compound & space group & system & functional & remark & result \\
\hline
Rh2AgSe4 & I41/amd & chlorine dopant on a selenium site (Cl(Se)), site fraction 1/16 & TM & - & electronic density of states near the Fermi level (within about 0.4 eV) 0.457 states/eV per atom \\
Cd3SbBr3 & Pm & mercury dopant on a cadmium site (Hg(Cd)) (site 1 of 3), site fraction 1/12 & TM & doubtful: it includes the strain energy of another functional's geometry & substitutional energy 0.31 eV \\
Ga4Al2P4SbAs & Cmmm & - & DFT (r2SCAN) & - & electronic density of states near the Fermi level (within about 0.4 eV) 0.416 states/eV per atom \\
RuPdGa2 & Fm-3m & neutral Ga-on-Ru antisite, 32-atom cell, from the pure elements & r2SCAN+SOC & - & E_f 1.73 eV \\
Y3PdAl5 & P-62m & (10-10) surface, 18.1 Å film & MACE-MPA-0 (machine-learned potential) & - & surface energy per unit area 1.25 J/m^2 \\
Pt2Cu13(001) slab & P-1 & 10.9 Å thick film & SG4 & doubtful: it includes the strain energy of another functional's geometry & surface energy per unit area 1.92 J/m^2 \\
Ti3GaCN & P-3m1 & tin dopant on a gallium site (Sn(Ga)), site fraction 1/8 & HISS & - & electronic density of states near the Fermi level (within about 0.4 eV) 0.299 states/eV per atom \\
CaSn2Te3 & Immm & - & r2SCAN+SOC & doubtful: it includes the strain energy of another functional's geometry & formation enthalpy -0.78 eV per atom \\
trigonal K2SiH6(11-20) slab & - & 7.9 Å thick film & DFT-LDA & - & calculated minimum direct band gap 1.146 eV \\
V6GeSb & Pm-3 & silicon dopant on a germanium site (Si(Ge)), site fraction 1/4 & AM05 & doubtful: it includes the strain energy of another functional's geometry & substitutional energy -0.61 eV \\
RbMgCl3 & Pm-3m & neutral Cl vacancy, 40-atom cell & DFT (r2SCAN) & - & total magnetic moment per cell 1 μB; largest on-site spin moment 0.063 μB \\
ScPt2Zn & P4/mmm & - & DFT (PBEsol) & - & formation enthalpy -0.95 eV per atom \\
LaYOs4 & F-43m & lutetium dopant on an yttrium site (Lu(Y)), site fraction 1/4 & BLYP & - & electronic density of states near the Fermi level (within about 0.4 eV) 1.117 states/eV per atom \\
NiCo2Pd & P3m1 & - & hybrid DFT (HSE06) & - & calculated Eg 0.00 eV \\
Sc3Ti2TaN6 & C2/m & vanadium dopant on a titanium site, site fraction 1/6 & hybrid DFT (HSE06) & doubtful & largest on-site spin moment 1.851 μB \\
chalcopyrite MgSiP2 & - & zirconium dopant on a magnesium site (Zr(Mg)), site fraction 1/10 & r2SCAN+rVV10 & - & total magnetic moment per cell 1.962 μB; largest on-site spin moment 0.870 μB \\